Calculated properties

reaction Rh(acac)(CO)2(g) + 3 (CH3)2NNH2(g) → Rh(s) + 3 CH3NCH2(g) + 3 HCN(g) + 4 CO(g) + 13/2 H2(g), acac: acetylacetonate | rev-vdW-DF2 (remark: this method missed its lab check, putting depositions too far uphill) | ΔE_elec of reaction 10.05 eV | Gibbs reaction energy at 200 °C, all gases at 1 bar each -0.53 eV | Gibbs reaction energy at 300 °C, all gases at 1 bar each -2.31 eV | Gibbs reaction energy at 400 °C, all gases at 1 bar each -4.11 eV
reaction Mo(C6H6)(CO)3(g) + 3/2 (CH3)2NNH2(g) → Mo(s) + C6H6(g) + 3/2 HN(CH3)2(g) + 3/2 CO2(g) + 3/2 HCN(g) | rev-vdW-DF2 (remark: this method missed its lab check, putting depositions too far uphill) | ΔE_elec of reaction -0.39 eV | Gibbs reaction energy at 200 °C, all gases at 1 bar each -2.59 eV | Gibbs reaction energy at 300 °C, all gases at 1 bar each -3.01 eV | Gibbs reaction energy at 400 °C, all gases at 1 bar each -3.43 eV
reaction Ru(tmm)(CO)3(g) + CH3OH(g) → Ru(s) + CH3C(CH2)CH3(g) + HCHO(g) + 3 CO(g), tmm: trimethylenemethane | rev-vdW-DF2 (remark: this method missed its lab check, putting depositions too far uphill) | ΔE_elec of reaction 2.44 eV | Gibbs reaction energy at 200 °C, all gases at 1 bar each 0.02 eV | Gibbs reaction energy at 300 °C, all gases at 1 bar each -0.43 eV | Gibbs reaction energy at 400 °C, all gases at 1 bar each -0.87 eV